First-principles data

Compound	Case	Theory	Remark	Change in the outward cell dipole on forming the adsorbed products, relative to the surface before the step [e Å]
bare Si(001)-2×1	reaction H2O(g) → OH* + H* (dissociative adsorption) at facing atoms of two dimer rows (bare Si and bare Si), slab area 2.36 nm² per cell	r2SCAN+rVV10	a state with two lone dangling bonds may have a lower, spin-polarized form	0.16